{"formula": "pristine mixed-dimer-terminated InP(001)-2×4", "case": "reaction Ga(C2H5)3(g) → Ga(C2H5)2* + C2H5* (dissociative adsorption; Ga(C2H5)2 goes to the P atom and C2H5 to the In atom) at the two atoms of one dimer (bare In and bare P), 2.77 nm² supercell", "xc": "r2SCAN+rVV10", "TS distance between the Ga and P atoms that become bonded [Å]": 2.43, "TS distance between the C and In atoms that become bonded [Å]": 2.48, "R(Ga-C) in the transition-state geometry, bond broken [Å]": 2.29, "lower bound on the TS imaginary frequency [cm⁻¹]": 480}